First-principles data

formula & space group & system & functional & result \\
\hline
3C-SiC & - & Au dopant on a Si site, 3C polytype, charge +2, spin 1/2, about C3v symmetry, nucleus: C with 3 Si at 1.88 to 1.91 Å and 1 Au at 2.09 Å, 3.45 Å from the atom with the most spin, mean of 3 alike & HSE06 hybrid DFT & isotropic ¹³C hyperfine coupling a 3.07 MHz; axial ¹³C hyperfine coupling b (A∥ = a + 2b) 7.66 MHz; net spin on the atom (in its Voronoi cell) 0.063 electrons; net s spin on the atom (in its PAW sphere) 0.001 electrons; net p spin on the atom (in its PAW sphere) 0.032 electrons \\
C & Fd-3m & Ge on C's site next to S on C's site, charge -1, spin 1/2, about Cs symmetry, nucleus: C with 4 C at 1.50 to 1.58 Å, 1.5 Å from the atom with the most spin & PBEsol on HSE06 geometries & isotropic ¹³C hyperfine coupling a 58.7 MHz; axial ¹³C hyperfine coupling b (A∥ = a + 2b) 0.94 MHz; net spin on the atom (in its Voronoi cell) 0.011 electrons \\